Calculated properties

[r2SCAN ΔSCF on r2SCAN+rVV10 geometries] hydroxylated m-HfO2(-111) with terminal and bridging OH coverages of 2.3 and 2.3 nm⁻², surface Hf atom (bonded to 6 O, and to I of the adsorbate; 1.6 Å below the adsorbate-free surface's top heavy atom; one of 3 alike) beside intact adsorbed HfI4, coverage 0.76 per nm² (remark: its lab check passed, but had no case like this; its calibration, in a metal, may not carry over; at best metastable, as a reacted form is lower; a bond of the surface opens; less sure for a transition metal in a compound): core-level Hf 4f7/2 binding energy (from the vacuum level of the adsorbate-free surface, calibrated to one measured line) = 21.49 eV
[r2SCAN ΔSCF on r2SCAN+rVV10 geometries] α-cristobalite SiO2(101) slab with single (Q3) silanols at a coverage of 4.9 nm⁻², Hf atom (in Cl2HHfS; bonded to 2 Cl and S, and to 2 O of the surface) of the adsorbed product of the step O-HfCl3* + H2S → O-HfCl2(SH)* + HCl (earlier: HfCl4 binds at O-H and loses Cl as HCl), coverage 0.61 per nm² (remark: its lab check passed, but had no case like this; its calibration, in a metal, may not carry over; the product may have lower forms; less sure for a transition metal in a compound): core-level Hf 4f7/2 binding energy (from the vacuum level of the adsorbate-free surface, calibrated to one measured line) = 22.98 eV